First-principles data

At the HSE06 on r2SCAN+rVV10 geometries level, a free-standing (11-20) film of 3 cation layers cut from hexagonal (P-3m1) La2O3 (indexed on a 3.9 × 3.9 × 6.1 Å cell, bare) (remark: not checked against measurements) shows a surface energy γ (mean of both faces) of 1.02 J m⁻², an energy relative to the bulk hexagonal (P-3m1) phase of 880.9 meV per cation and an absolute value of the vacuum-level discontinuity across the film of 0.01 eV.
At the r2SCAN on r2SCAN+rVV10 geometries level, a (100)-cut slab of θ-Al2O3 (C2/m) with 5 cationic layers and vacuum on both sides (indices based on a 11.8 × 2.9 × 5.6 Å unit cell, bare surfaces) (remark: not checked against measurements) shows a surface energy γ (mean of both faces) of 1.12 J m⁻², an energy relative to the bulk α (corundum, R-3c) phase of 283.3 meV per cation, an energy of the crystal that it was cut from relative to the bulk α (corundum, R-3c) phase of 54.6 meV per cation and an absolute value of the vacuum-level discontinuity across the film of 2.64 eV.
According to one-shot HSE06 on r2SCAN+rVV10 orbitals and geometries, a freestanding (-101)-oriented monoclinic Hf0.5Zr0.5O2 (P21/c) thin film with a thickness of 8 cation layers (alternating planes of hafnium and zirconium, subjected to a biaxial strain of +1.5%, pristine surfaces) (remark: not checked against measurements) has a surface energy γ (mean of both faces, relative to the equally strained crystal) of 1.34 J m⁻², a ΔE vs. unstrained bulk m-phase (P21/c) of 401.9 meV per cation and an E_rel of the parent bulk at equal strain (ref. unstrained bulk m-phase, P21/c) of 23.8 meV per cation.
At the PBEsol on r2SCAN+rVV10 geometries level, a freestanding (-111)-oriented monoclinic HfO2 (P21/c) thin film with a thickness of 3 cation layers (lateral cell dimensions optimized, as-cut areas used, no adsorbates) (remark: not checked against measurements) shows a surface energy γ (mean of both faces) of 1.13 J m⁻², a ΔE vs. bulk monoclinic (P21/c) of 511.3 meV per cation and an absolute value of the vacuum-level discontinuity across the film of 0.00 eV.
At the LDA on r2SCAN+rVV10 geometries level, the 6-cation-layer unsupported (001) slab of anatase TiO2 (space group I41/amd) (2×2 cell, with 1 × (3 O replaced by 2 N) on each face per 57 Å² cell) (remark: not checked against measurements) shows a surface energy γ (mean of both faces, relative to the crystal and free NH3 and H2O at 0 K) of 2.58 J m⁻², a ΔE per 3 O → 2 N substitution (vs. bare film, NH3 in, H2O out, negative if favorable) of 4.466 eV and an absolute value of the vacuum-level discontinuity across the film of 0.00 eV.
According to r2SCAN on r2SCAN+rVV10 geometries, a freestanding (010)-oriented monoclinic ZrO2 (P21/c) thin film with a thickness of 3 cation layers (clean surface) (remark: not checked against measurements; it may have no barrier to the lower form; only metastable) has a surface energy γ (mean of both faces) of 2.05 J m⁻², a ΔE vs. bulk monoclinic (P21/c) of 1141.2 meV per cation and an absolute value of the vacuum-level discontinuity across the film of 0.00 eV.
According to LDA on r2SCAN+rVV10 geometries, an isolated slab of 16 cation layers cleaved from bulk rutile GeO2 (P42/mnm) along the (001) plane (clean surface) (remark: not checked against measurements) has a surface energy γ (mean of both faces) of 2.51 J m⁻², an energy relative to bulk rutile (P42/mnm) of 379.6 meV per cation and an absolute value of the vacuum-level discontinuity across the film of 0.00 eV.
At the r2SCAN on r2SCAN+rVV10 geometries level, a freestanding (110)-oriented film of rocksalt MgO (Fm-3m, 10 cation layers thick) (2×2 cell, with 1 × (O replaced by 2 Cl) on each face per 50 Å² cell) (remark: not checked against measurements) shows a surface energy γ (mean of both faces, relative to the crystal and free HCl and H2O at 0 K) of 1.49 J m⁻², an energy relative to the bulk rock salt (Fm-3m) phase and free HCl and H2O at 0 K of 230.2 meV per cation, a ΔE_rxn per O exchanged for 2 Cl (clean-slab reference, HCl consumed, H2O formed, negative if favored) of -3.189 eV and an absolute value of the vacuum-level discontinuity across the film of 0.01 eV.
At the RPBE//rev-vdW-DF2 level, a vanadium disilicide(11-20) slab [P6_222] (outer planes as cut: VSi2/V2Si2/Si2/VSi2 at depths of 0.0/1.1/1.2/2.3 Å) (remark: not checked against measurements) shows a surface energy γ of 2.01 J m⁻².
At the r2SCAN on r2SCAN+rVV10 geometries level, an isolated ZnO(10-10) slab of 6 cation planes built from the P6_3mc wurtzite phase (2×1 slab model with a 34 Å² cross section, 1 H2O added to each of its two faces) (remark: the same calculation in r2SCAN+rVV10 missed its lab check) shows a surface energy γ (mean of both faces, relative to the crystal and free H2O at 0 K) of 0.52 J m⁻² and an adsorption energy per H2O relative to the bare film (negative if favorable) of -1.263 eV.